Calculated properties

With rev-vdW-DF2 with HSE06 band edges, we obtain for Pt_i in fluorite calcium fluoride (Δμi = 0 for all elements, relative to the elemental phases) (remark: a lower state may be missing; not checked against measurements) a ΔHf (EF = E_VBM + Eg/2) of 6.60 eV and a defect charge state q (EF at midgap) of 0.00 e.

Calculations on Ni_i in α-antimony(III) telluride (Δμi = 0 for all elements, relative to the elemental phases) with r2SCAN+rVV10 with HSE06 band edges (remark: an unsure finite-size correction; a lower state may be missing; not checked against measurements) yield a ΔHf (EF = E_VBM + Eg/2) of 0.75 eV and a defect charge state q (EF at midgap) of 0.00 e.

With HSE06, we obtain for W_i in orthorhombic antimony triselenide (Pnma) (Δμi = 0 for all elements, relative to the elemental phases) (remark: a lower state may be missing; a hybrid suits this metal reservoir poorly; not checked against measurements) a ΔHf (EF = E_VBM + Eg/2) of 1.70 eV, a defect charge state q (EF at midgap) of 3 e, a formation energy (charge +5, Fermi level at VBM) of -1.56 eV, a formation energy (charge +3, Fermi level at VBM) of -0.47 eV, a formation energy (charge -1, Fermi level at VBM) of 3.44 eV and a formation energy (charge -2, Fermi level at VBM) of 4.64 eV.

With rev-vdW-DF2 with HSE06 band edges, we obtain for La on Bi's site in rhombohedral Bi2Se3 (R-3m) (with the pure elements as reservoirs) (remark: not checked against measurements) a ΔHf (EF = E_VBM + Eg/2) of -3.73 eV and a defect charge state q (EF at midgap) of 0.00 e.

With rev-vdW-DF2 with HSE06 band edges, we obtain for N on Te's site in Bi3SbTe6 (R-3m) (an ordered alloy, on the 6c site with 3 Bi neighbours at a mean 3.07 Å, with the pure elements as reservoirs) (remark: a lower state may be missing; not checked against measurements) a ΔHf (EF = E_VBM + Eg/2) of 2.43 eV and a defect charge state q (EF at midgap) of -1 e.

With HSE06, we obtain for Cd_In in w-indium nitride (Δμi = 0 for all elements, relative to the elemental phases) (remark: an unsure finite-size correction; not converged with the cell's size; not checked against measurements) a ΔHf (EF = E_VBM + Eg/2) of 2.61 eV, a defect charge state q (EF at midgap) of 0.00 e and a formation energy (charge 0, Fermi level at VBM) of 2.61 eV.

With r2SCAN with HSE06 band edges, we obtain for Ru_Al in ordered AlSb0.125As0.875 (F-43m) (ordered alloy, 16e Wyckoff site, As3Sb1 coordination, average bond length 2.49 Å, chemical potentials of the pure elements) (remark: not checked against measurements) a ΔHf (EF = E_VBM + Eg/2) of 2.61 eV and a defect charge state q (EF at midgap) of 1 e.

Calculations on Au_Al in ordered In0.25Al0.75As (P-43m) (atomically ordered alloy, each species in equilibrium with its pure elemental phase) with r2SCAN with HSE06 band edges (remark: not checked against measurements) yield a ΔHf (EF = E_VBM + Eg/2) of 2.52 eV and a defect charge state q (EF at midgap) of -1 e.